## wurtzite gallium mononitride, In–H defect pair (In<sub>Ga</sub>–H<sub>i</sub>), net spin 1 μB at charge 0 and 0 μB at charge -1, in a metastable form at charge 0
HSE06 hybrid DFT results
remark: one charge is never the lowest (negative U); the pair isn't bound at some charges; such values missed their lab check
relaxation energy in charge state 0, from the equilibrium geometry of charge state -1: 0.77 eV
Huang–Rhys factor in charge state 0, starting from the geometry of charge state -1: 19
effective phonon energy ħΩ in charge state 0, along the 0/-1 configuration coordinate: 36 meV
relaxation energy in charge state -1, from the equilibrium geometry of charge state 0: 0.97 eV
Huang–Rhys factor in charge state -1, starting from the geometry of charge state 0: 21
effective phonon energy ħΩ in charge state -1, along the 0/-1 configuration coordinate: 43 meV

## HfZrO4 (Pc), Sr on Hf's site, net spin 0 μB at charge 0 and 1 μB at charge -1
HSE06 hybrid DFT results
remark: a lower electronic state was found; one charge is never the lowest (negative U); such values missed their lab check
relaxation energy in charge state 0, from the equilibrium geometry of charge state -1: 2.24 eV
Huang–Rhys factor in charge state 0, starting from the geometry of charge state -1: 61
effective phonon energy ħΩ in charge state 0, along the 0/-1 configuration coordinate: 34 meV
effective phonon energy ħΩ in charge state -1, along the 0/-1 configuration coordinate: 24 meV